Simulation summary

PBEsol+D3 run on kyanite (Al2SiO5) (P-1), Ge atom occupying an Al lattice site (site 3 of 4), 1-in-8 replacement (remark: doubtful: it includes the strain energy of another functional's geometry) finished: substitution energy = 6.16 eV
SevenNet-0+D3(BJ) (machine-learned potential) run on 1T-HfS2 (P-3m1), Te atom occupying a S lattice site, 1-in-18 replacement finished: substitution energy = 1.22 eV
r²SCAN run on SrAg4Sb2 (R-3m), Se substituting for Sb, 1 in 8 finished: substitution energy = -0.43 eV
r²SCAN run on Ga2AsSb (R3m), Se atom occupying a Sb lattice site (site 2 of 2), 1-in-8 replacement (remark: doubtful) finished: substitution energy = -0.11 eV
PBE+rVV10L run on NbMoAl10 (R-3), Ta substituting for Mo, 1 in 4 (remark: doubtful: it includes the strain energy of another functional's geometry) finished: substitution energy = 0.25 eV
PBE run on B2NP (R3m), C atom occupying a P lattice site, 1-in-7 replacement (remark: doubtful: it includes the strain energy of another functional's geometry) finished: substitution energy = -0.72 eV
AM05 run on Al4PAs2Sb (Pm), Ge atom occupying a Sb lattice site, 1-in-4 replacement (remark: doubtful: it includes the strain energy of another functional's geometry) finished: substitution energy = 0.74 eV
LDA run on ZnCdS2 (P-4m2), Ag atom occupying a Cd lattice site, 1-in-8 replacement finished: substitution energy = 1.72 eV
LDA run on AlSrSi (P-6m2), Cd atom occupying an Al lattice site, 1-in-8 replacement (remark: doubtful: it includes the strain energy of another functional's geometry) finished: substitution energy = 0.12 eV
r²SCAN run on SnMgTiTe4, Bi substituting for Sn in a sheet, 1 in 4 (remark: doubtful: it includes the strain energy of another functional's geometry) finished: substitution energy = 0.37 eV
LDA run on GeC3O8 (C2), Al substituting for C (site 2 of 2), 1 in 6 (remark: doubtful: it includes the strain energy of another functional's geometry) finished: substitution energy = -4.33 eV
PET-OMat-S (machine-learned potential) run on Zr2CS MAX phase (P63/mmc), Cl substituting for S, 1 in 8 finished: substitution energy = 1.09 eV
PBEsol run on Zn4CdMgO6 (Pmm2), Ga atom occupying a Zn lattice site (site 2 of 2), 1-in-8 replacement finished: substitution energy = -0.67 eV
LAK run on In4PAs2Sb (P3m1), Sn substituting for P, 1 in 4 (remark: doubtful: it includes the strain energy of another functional's geometry) finished: substitution energy = 1.40 eV
PET-OMat-S (machine-learned potential) run on MoWTe4, In atom occupying a Mo lattice site in a sheet, 1-in-6 replacement finished: substitution energy = 1.67 eV
PBE run on Sn2SiGe3 (P3m1), Bi atom occupying a Sn lattice site (next to 3 Ge and 1 Sn), 1-in-12 replacement (remark: doubtful) finished: substitution energy = 0.71 eV
PBEsol run on In2SrAs2 (P6_3/mmc), Si atom occupying an As lattice site, 1-in-12 replacement (remark: doubtful) finished: substitution energy = 1.46 eV
PET-OMAD-S+D3(BJ) (machine-learned potential) run on wurtzite AlAs (P63mc), Te substituting for As, 1 in 18 finished: substitution energy = 0.20 eV
PBE+D3 run on BiSbSeTe2 (P1), Ge atom occupying a Bi lattice site (next to 1 Se and 5 Te), 1-in-6 replacement (remark: doubtful: it includes the strain energy of another functional's geometry) finished: substitution energy = 0.52 eV
optB88-vdW run on Nb4Na2O11 (C2/m), Cu atom occupying a Na lattice site, 1-in-4 replacement (remark: doubtful: it includes the strain energy of another functional's geometry) finished: substitution energy = 3.36 eV
PBEsol run on TiZrHfN3 (P3m1), Bi atom occupying a Ti lattice site, 1-in-4 replacement finished: substitution energy = 8.09 eV
MACE-MPA-0 (machine-learned potential) run on GaAlAs2 (R3m), Mg substituting for Al (site 2 of 2), 1 in 8 finished: substitution energy = 0.47 eV
PET-MAD-S 1.6 (machine-learned potential) run on TaIrCo2 (P4/mmm), Au substituting for Ir, 1 in 8 finished: substitution energy = 1.17 eV
MACE-MPA-0 (machine-learned potential) run on Al4P2AsSb (R3m), Ge substituting for Sb, 1 in 4 finished: substitution energy = 0.40 eV